First-principles data

Crystal	Space group	Functional	Remark	Result
Mo2Ru	Cmme	SevenNet-l3i5 (machine-learned potential)	-	atomic volume 15.4 Å³/atom
Pd6CuNiZn4 intermetallic	I4/mmm, No. 139	r²SCAN	doubtful: a missing or small moment may come from starting with too little spin, or none	formation energy -0.42 eV per atom
TaW5Rh2 intermetallic	P-4m2, No. 115	MACE-MPA-0 (machine-learned potential)	-	Voigt–Reuss–Hill shear modulus 105.5 GPa; aggregate Young's modulus Y (VRH) 284.9 GPa; c11 543.0 GPa; c12 241.7 GPa; c13 211.1 GPa; c33 459.4 GPa
NiCu3 intermetallic	Pmmm, No. 47	HSE06	doubtful: it includes the strain energy of another functional's geometry	formation energy 0.07 eV per atom